DFT results

Q: What does PBEsol give for S₂Si (C2/m, No. 12)?
A: The ρ_calc is 3.026 g/cc, the mean NN distance is 2.254 Å, the a-axis length is 15.94 Å, the lattice constant b is 3.297 Å, the lattice constant c is 5.802 Å and the β angle of the conventional unit cell is 95.29 °.
Experimentally, S2Si (orthorhombic, Ibam) has a density of 2.04 g/cm³.

Q: What does vdW-DF-cx give for Ba2HfOS3 (Immm) (+1% biaxial strain in the (001) plane)?
A: The cell volume per atom is 24.2 Å³ per atom.